an extra S atom in amorphous Ti37Al27C36, in one cell, at the most stable site, with nearby atoms Al 2.32, Ti 2.34, Ti 2.40, Ti 2.52, Ti 2.59 Å away, without zero-point energy
functional: r²SCAN
remark: not checked against measurements; a site's energy may be too low, if the glass itself settled; a cell of the glass isn't fully settled; a most stable site has a host atom moved to another place, and a lower one may have been missed; a learned potential made the glass
E_sol (most stable site, per atom, vs. triplet S₂ gas): -2.65 eV

added oxygen atom in amorphous Ni₅₀Ta₅₀, single cell, most stable site, neighbours Ta 2.06, 2.10, 2.18, 2.20, 2.31 Å, no ZPE
functional: PBEsol on rescaled r2SCAN geometries
remark: not checked against measurements; the glass itself settled at a site, which makes this unsure; a most stable site has a host atom moved to another place, and a lower one may have been missed; a learned potential made the glass
E_sol (most stable site, per atom, vs. triplet O₂ gas): -4.13 eV

an extra O atom in amorphous W2N, in one cell, at the most stable site, with nearby atoms W 2.08, W 2.22, W 2.30, W 2.37, W 2.46 Å away, without zero-point energy
functional: PBEsol on rescaled r2SCAN geometries
remark: not checked against measurements; the glass itself settled at a site, which makes this unsure; a cell of the glass isn't fully settled; a most stable site has a host atom moved to another place, and a lower one may have been missed; a learned potential made the glass
E_sol (most stable site, per atom, vs. triplet O₂ gas): -3.58 eV

added hydrogen atom in amorphous TaC, not ZPE-corrected, lowest-energy site of one cell, surrounding Ta atoms at 1.93, 2.00 and 2.05 Å
functional: RPBE on rescaled r2SCAN geometries
remark: not checked against measurements; a learned potential made the glass
solution energy E_s per dissolved atom at the energetically preferred site, from H₂ gas: -0.19 eV

added oxygen atom in amorphous TiSi, energetically most favourable site in one cell, with titanium neighbours 1.99, 2.01, 2.01 and 2.03 Å away, ZPVE omitted
functional: r²SCAN
remark: not checked against measurements; a site's energy may be too low, if the glass itself settled; a most stable site has a host atom moved to another place, and a lower one may have been missed; a learned potential made the glass
E_sol (most stable site, per atom, vs. triplet O₂ gas): -4.06 eV

added helium atom in amorphous W₂N, in one cell, at the most stable site, with nearby atoms N 2.14, N 2.26, N 2.38, N 2.45, W 2.57, W 2.82, W 2.85, W 2.86, W 2.95, W 3.23, W 3.23, W 3.27 Å away, without zero-point energy
functional: PBEsol on rescaled r2SCAN geometries
remark: not checked against measurements; a cell of the glass isn't fully settled; a learned potential made the glass
solution energy at the most stable site per atom, relative to He gas: 0.92 eV

added boron atom in amorphous WSi₂, in one cell, at the most stable site, with nearby atoms Si 2.20, W 2.23, Si 2.37, Si 2.37, W 2.39, W 2.41, W 2.45 Å away, without zero-point energy
functional: r²SCAN
remark: not checked against measurements; the glass itself settled at a site, which makes this unsure; a site's energy may be too low, if the glass itself settled; a most stable site has a host atom moved to another place, and a lower one may have been missed; a learned potential made the glass
heat of solution per atom at the most favorable site, relative to α-rhombohedral B: -0.23 eV

an extra He atom in amorphous Ti35Al15N50, mean over cells, without zero-point energy
functional: r²SCAN
remark: not checked against measurements; the glass itself settled at a site, which makes this unsure; a most stable site has a host atom moved to another place, and a lower one may have been missed; a learned potential made the glass
solution energy at the most stable site per atom, relative to He gas: 0.66 eV

added argon atom in amorphous Ta₄N₅, mean over sampled cells, zero-point vibrations neglected
functional: PBEsol on rescaled r2SCAN geometries
remark: not checked against measurements; a most stable site has a host atom moved to another place, and a lower one may have been missed; a cell of the glass isn't fully settled; a learned potential made the glass
solution energy at the most stable site per atom, relative to Ar gas: 2.51 eV

added nitrogen atom in amorphous Ti₃₅Al₁₅N₅₀, mean over sampled cells, zero-point vibrations neglected
functional: RPBE on rescaled r2SCAN geometries
remark: not checked against measurements; a learned potential made the glass
solution energy E_s per dissolved atom at the energetically preferred site, from N₂ gas: -1.50 eV

added helium atom in amorphous TiN, in one cell, at the most stable site, with nearby atoms Ti 2.08, N 2.34, N 2.36, Ti 2.40, Ti 2.53 Å away, without zero-point energy
functional: RPBE on rescaled r2SCAN geometries
remark: not checked against measurements; a learned potential made the glass
solution energy at the most stable site per atom, relative to He gas: 1.32 eV

added argon atom in amorphous WN, in one cell, at the most stable site, with nearby atoms W 2.54, N 2.64, N 2.68, N 2.69, W 3.02, W 3.19 Å away, without zero-point energy
functional: RPBE on rescaled r2SCAN geometries
remark: not checked against measurements; a most stable site has a host atom moved to another place, and a lower one may have been missed; a learned potential made the glass
solution energy at the most stable site per atom, relative to Ar gas: 3.01 eV